Calculated properties

DFT (r2SCAN) run on Ta3Nb2W in Imma finished: CIELAB lightness L* = 74, CIELAB a* = 3, b* coordinate in CIELAB colour space = -2, CIELAB chroma C* = 3